{"compound": "rhombohedral Sb₄Te₂S", "space_group": "R3̄m, No. 166", "method": "r2SCAN+rVV10", "shear modulus [GPa]": 20, "Young's modulus [GPa]": 49}
{"compound": "trigonal Sc₃SbSe₂", "space_group": "P3̄m1, No. 164", "method": "r2SCAN+rVV10", "shear modulus [GPa]": 47, "Young's modulus [GPa]": 118}
{"compound": "SmMgAu", "space_group": "P-62m", "method": "r2SCAN meta-GGA", "shear modulus [GPa]": 23, "Young's modulus [GPa]": 63}
{"compound": "Y7WMo8F48", "space_group": "R-3", "method": "r2SCAN+U", "shear modulus [GPa]": 14, "Young's modulus [GPa]": 27}